Computed values

Eu4NaS5 (I4/m)
functional: r2SCAN+rVV10
E_f: -2.3 eV atom⁻¹

LiPoO2Br (P2_1/m)
functional: r²SCAN
nearest-neighbour Li–O distance: 1.91 Å
nearest-neighbour Po–O distance: 1.95 Å
nearest-neighbour Li–Br distance: 2.69 Å